Simulation summary

formula  symmetry  system  functional  remark  surface energy [J/m2]
MnAlSi (manganese aluminum silicide)  No. 129  (001) surface plane, film thickness 11.4 Å  LDA  doubtful: it includes the strain energy of another functional's geometry  1.90
Fe3Ga2 intermetallic  No. 166  (10-11) surface plane, film thickness 12.5 Å  PBEsol  -  1.93
InAsF6(11-20) surface  No. 148  film thickness 7.6 Å  MACE-MPA-0 (machine-learned potential)  doubtful  0.10
BaIr2GaSn intermetallic  No. 129  (100) surface plane, film thickness 8.9 Å  MACE-MPA-0 (machine-learned potential)  -  0.87
Ba2Cu2HfS5 (barium copper hafnium sulfide)  No. 12  (010) surface plane, film thickness 3.9 Å  PET-MAD-S 1.6 (machine-learned potential)  -  0.50
MgAg2GeS4(100) surface  No. 82  film thickness 14.1 Å  vdW-DF3-opt2  doubtful: it includes the strain energy of another functional's geometry  0.70
Nb2Pd intermetallic  No. 140  (100) surface plane, film thickness 12.6 Å  MACE-MPA-0 (machine-learned potential)  -  1.95
SrAu2AgZn2 intermetallic  No. 164  (11-20) surface plane, film thickness 4.5 Å  LDA  doubtful: it includes the strain energy of another functional's geometry  1.33
Sc2SbS(001) surface  No. 62  film thickness 19.6 Å  PET-MAD-S 1.6 (machine-learned potential)  -  1.44
MnAl intermetallic  No. 221  (110) surface plane, film thickness 10.3 Å  MACE-MPA-0 (machine-learned potential)  -  1.73
Al2NP  R3m  (11-20) surface, 5.2 Å film  PBEsol  -  0.88
Mg2AuAg intermetallic  No. 225  (110) surface plane, film thickness 9.2 Å  HSE06  doubtful: it includes the strain energy of another functional's geometry  0.92
ferruccite (NaBF4)  Cmcm  (100) surface, 10.2 Å film  r2SCAN  -  0.16
Mn3Ir intermetallic  No. 221  (111) surface plane, film thickness 8.2 Å  HSE06  doubtful: it includes the strain energy of another functional's geometry  3.09
InNiGe (indium nickel germanide)  No. 216  (110) surface plane, film thickness 8.4 Å  PET-OMat-S (machine-learned potential)  -  0.83
V5MnFe4  P4/mmm  (101) surface, 11.1 Å film  r2SCAN  doubtful: this method may have relaxed the cell to another structure than the given one  2.72